DFT results

Task: estimate the r²SCAN+rVV10 result for the (100) surface of TiNi5Cu2 (I4/mmm, no. 139) (7.2 Å film).
Answer: DOS within ~0.2 eV of EF 0.730 states/eV per atom

Q: What does DFT-HSE06 give for the (11-20) surface of TiNb3C2P2 (P3m1, no. 156) (4.9 Å film)?
A: The DOS within ~0.2 eV of EF is 0.329 states/eV per atom.